First-principles data

Crystal	Space group	System	Method	Average volume per atom [Å3/atom]
NiPtAu2Ag4	Pc, #7	2:2 superlattice	r2SCAN	16
ordered TiTa0.5Nb0.5	Pmm2, #25	1:1 superlattice	r2SCAN	18
NbMo2	P-3m1, #164	-	SevenNet-0 (machine-learned potential)	17
Sb3S2	R-3m, #166	-	r2SCAN	26